First-principles data

DFT (PBEsol) gives Co4GeSi3 (R3) a cell parameter a of 6.253 Å and a cell length c of 7.709 Å.